At the HSE06 level, Mg₂BiI (space group P-3m1) shows a theoretical Eg of 1.24 eV. According to r²SCAN, Ru3Sn7 (space group Im-3m) has a ΔHf of -0.17 eV/atom.